an O vacancy with added 2 H near the interface of amorphous HfO2 on amorphous InGaZn4O7, 1.0 Å into the amorphous HfO2 from interface 1 / r2SCAN meta-GGA (remark: one site in one model; one charge is only metastable; a nearby site is lower; a lower state of another sort isn't counted; the same calculation in HSE06 missed its lab check) / Fermi level above the amorphous InGaZn4O7 VBM at which charge states +2 and +1 have equal formation energy 3.57 eV
complex of one oxygen vacancy and 2 hydrogen atoms near the a-Al2O3/a-InGaZn4O7 interface, 0.2 Å into the amorphous Al2O3 from interface 1 / r2SCAN meta-GGA (remark: one site in one model; a metastable level in HSE06; the same calculation in HSE06 missed its lab check) / Fermi level above the amorphous InGaZn4O7 VBM at which charge states +1 and 0 have equal formation energy 0.12 eV